We ran LAK on r2SCAN geometries on an O atom (bonded to 1 In, 2 Ga and 1 Zn; to 1 In and 2 Ga without the defect; 3.62 Å from the defect) at interstitial H (charge +1; as a hydroxyl; nearest metals Zn at 2.6 Å, Ga at 2.7 Å, In at 2.7 Å, Zn at 2.7 Å and Zn at 2.8 Å) in amorphous phase of InGaZnO4 (270 K/ps quench) (remark: such values missed their lab check; a learned potential made the glass) and found that its ¹⁷O quadrupolar coupling constant C_Q is -3.35 MHz.